Computed values

According to DFT (PBEsol), ordered Hg0.2Zn0.8Te (Imm2, orthorhombic) has a minimum optical phonon frequency ω_min at the Γ point (imaginary modes negative) of 26.54 1/cm.
According to DFT (r2SCAN), Ir6NiGa5 (Immm, orthorhombic) has a density of states within about 0.4 eV of the Fermi energy of 0.335 states/eV per atom, a DOS spin polarization near EF of -35.02 % and a largest on-site spin moment of 1.015 μ_B.
According to r2SCAN+D3(BJ), the (001) La2Rh2Zn surface (C2/c, monoclinic) (d_slab = 3.8 Å) has a density of states within about 0.2 eV of the Fermi energy of 0.581 states/eV per atom.
According to DFT (r2SCAN), the (110) surface of HfZr3Pd2 (P4mm) (7.0 Å film) has a mean nearest-neighbour distance of 2.774 Å, a film thickness (nucleus to nucleus) of 4.769 Å and a minimum interatomic distance of 2.659 Å.
According to DFT (r2SCAN), the (100) CoAu2Zn5 surface (I4/mmm, tetragonal) (d_slab = 9.8 Å) has a work function of 4.58 eV.
According to r2SCAN+SOC, the (10-10) PdTl2F6 surface (P-3m1, trigonal) (d_slab = 10.2 Å) has an ionization energy of 7.06 eV.
According to DFT (r2SCAN), the (001) surface of Cu4MnTe4 (I-42m) (5.9 Å film) has a magnetic moment per atom of 0.41 μ_B/atom.
At the vdW-DF3-opt2 level, indium(II) sulfide (P-1, triclinic) shows a calculated electronic band gap of 1.05 eV. In experiments on InS (orthorhombic, Pnnm), the band gap is 1.9 eV.
According to DFT (r2SCAN), Fe2Rh3Cu (P-3m1) (remark: without LO-TO splitting) has a highest optical phonon frequency at Γ of 247 1/cm.
At the hybrid DFT (HSE06) level, substitutional Na on the K site in potassium hexafluorobromate(V) (R-3m, rhombohedral) (1/8 substitution) shows a calculated widest DOS gap near the Fermi level EF of 5.207 eV and a calculated highest occupied to lowest unoccupied eigenvalue gap of 5.207 eV.
At the SevenNet-l3i5 (machine-learned potential) level, the (10-11) nickel surface (R-3m, rhombohedral) (d_slab = 10.5 Å) shows an E_surf of 2.06 J/m2. As measured, Ni (Fm-3m) has a mean surface energy of 1.9 J/m² (solid-vapour, near melting point).
At the DFT (r2SCAN) level, the (010) ordered In0.5Ga0.5S surface (P21/m, monoclinic) (d_slab = 5.5 Å) shows an E_surf of 0.30 J/m2.